Co in P63/mmc, hydrogen atoms inserted at random interstitial positions, 6.2 defects per 100 lattice sites, initialized ferromagnetically by DFT (PBEsol) → rough share of the projected density of states at the Fermi level (on Co) 100 %, rough share of the projected density of states at the Fermi level (on H) 0.0 %
Ru35Si65 (amorphous), quenched from the melt by r2SCAN on PBEsol geometries (remark: a learned potential made the glass) → rough share of the projected density of states at the Fermi level (on Ru) 80 %, rough share of the projected density of states at the Fermi level (on Si) 20 %
Al in Fm-3m, oxygen atoms inserted at random interstitial positions, c = 12.0/100 per lattice site by r2SCAN on PBEsol geometries → rough share of the projected density of states at the Fermi level (on Al) 90 %, rough share of the projected density of states at the Fermi level (on O) 10 %
RuAl in Pm-3m, randomly placed Al vacancies, 11.8 per 100 lattice sites, or 24% of the Al sites by r2SCAN on PBEsol geometries (remark: run without spin, though such a defect may be magnetic) → rough share of the projected density of states at the Fermi level (on Ru) 100 %, rough share of the projected density of states at the Fermi level (on Al) 0.0 %
NiSi2 in Fm-3m, randomly distributed substitutional C on Si sites, 9% of Si sites, equivalent to 5.8 per 100 total lattice sites by r2SCAN on PBEsol geometries (remark: many defects may have changed form on relaxing) → rough share of the projected density of states at the Fermi level (on Ni) 66 %, rough share of the projected density of states at the Fermi level (on Si) 28 %, rough share of the projected density of states at the Fermi level (on C) 6 %
amorphous Os2Al3, melt-quenched by r2SCAN on PBEsol geometries (remark: a learned potential made the glass) → rough share of the projected density of states at the Fermi level (on Os) 92 %, rough share of the projected density of states at the Fermi level (on Al) 8 %
ZrSi2 in Cmcm, randomly placed interstitial O atoms, 11.8 per 100 lattice sites by r2SCAN on PBEsol geometries → rough share of the projected density of states at the Fermi level (on Zr) 66 %, rough share of the projected density of states at the Fermi level (on Si) 29 %, rough share of the projected density of states at the Fermi level (on O) 5 %
ScAl3 in Pm-3m, nitrogen atoms inserted at random interstitial positions, c = 12.0/100 per lattice site by r2SCAN on PBEsol geometries → rough share of the projected density of states at the Fermi level (on Sc) 60 %, rough share of the projected density of states at the Fermi level (on Al) 33 %, rough share of the projected density of states at the Fermi level (on N) 8 %
AuAl2 in Fm-3m, randomly placed Au atoms on Al sites, 5.8 per 100 lattice sites, or 9% of the Al sites by r2SCAN on PBEsol geometries → rough share of the projected density of states at the Fermi level (on Al) 33 %, rough share of the projected density of states at the Fermi level (on Au) 67 %
CoSi2 in Fm-3m, vacancies created by randomly removing Si atoms, 4% of Si sites, equivalent to 2.9 per 100 total lattice sites by r2SCAN on PBEsol geometries → rough share of the projected density of states at the Fermi level (on Co) 79 %, rough share of the projected density of states at the Fermi level (on Si) 21 %
W2N in I41/amd, randomly distributed substitutional H on N sites, 19% of N sites, equivalent to 6.2 per 100 total lattice sites by r2SCAN on PBEsol geometries → rough share of the projected density of states at the Fermi level (on W) 95 %, rough share of the projected density of states at the Fermi level (on N) 5 %, rough share of the projected density of states at the Fermi level (on H) 0.0 %
Al3V (amorphous), quenched from the melt by r2SCAN on PBEsol geometries (remark: a learned potential made the glass) → rough share of the projected density of states at the Fermi level (on Al) 15 %, rough share of the projected density of states at the Fermi level (on V) 85 %